Calculated properties

Compound; Symmetry; Case; Method; Remark; Highest optical phonon frequency at Γ [cm^-1]
Ag2Ga2STe3; P3m1; on the lattice of In2Ga2STe3; r2SCAN+D3(BJ); without LO-TO splitting; 280